[HSE] La4SbTe7 (P-4m2), Se-on-Te substitution (site 2 of 5), 1 out of 14 (remark: doubtful): density of states within about 0.4 eV of the Fermi energy = 0.145 states/eV per atom
[r²SCAN] rhombohedral B2Mo, Mn-on-Mo substitution, 1 out of 8: density of states within about 0.4 eV of the Fermi energy = 0.296 states/eV per atom
[BEEF-vdW] Ge4SiTa3 (P-43m): density of states within about 0.4 eV of the Fermi energy = 0.826 states/eV per atom, highest Γ-point phonon frequency of the simulation cell = 283.2 cm^-1
[GAM] CaSbSc (P4/nmm), neutral Sc antisite on the Ca site, cell size N_atoms = 24: density of states within about 0.4 eV of the Fermi energy = 0.979 states/eV per atom
[GGA-PBEsol] NbFe3 (Pm-3m): density of states within about 0.4 eV of the Fermi energy = 1.217 states/eV per atom, spin polarisation in the vicinity of the Fermi level = -32.13 %, largest atomic spin magnetic moment = 1.011 μ_B, magneto-crystalline anisotropy energy per atom (positive values indicate an easy axis) = 0.000 meV atom⁻¹, MCA energy density (+ easy axis, − easy plane) = 0.000 MJ/m³, μ_orb of the most magnetic element = 0.041 μ_B
[r²SCAN] Al2AsSb (Cm): density of states within about 0.4 eV of the Fermi energy = 0.274 states/eV per atom
[TM] Co3NiSi8 (C2/m), neutral Co antisite on the Si site (site 4 of 4), cell size N_atoms = 36: density of states within about 0.4 eV of the Fermi energy = 0.332 states/eV per atom, spin polarisation in the vicinity of the Fermi level = -4.20 %
[r²SCAN] NbRuAu (Cmcm), neutral Au vacancy, 36-atom cell: density of states within about 0.4 eV of the Fermi energy = 0.510 states/eV per atom
[WC] CaGaNi2 (P6_3/mmc), neutral missing Ni atom, cell size N_atoms = 32: density of states within about 0.4 eV of the Fermi energy = 0.622 states/eV per atom
[BEEF-vdW] Ca3Ni7Si2 (C2/m), Y-on-Ca substitution (16-fold site), 1 out of 9: density of states within about 0.4 eV of the Fermi energy = 0.553 states/eV per atom
[HSE12s] Nb (Im-3m), Pd substituting for Nb, 1 in 32: density of states within about 0.4 eV of the Fermi energy = 1.161 states/eV per atom
[HSE] Ge3RuV12 (Pmmm), neutral missing vanadium atom (site 3 of 5), cell size N_atoms = 32: density of states within about 0.4 eV of the Fermi energy = 0.652 states/eV per atom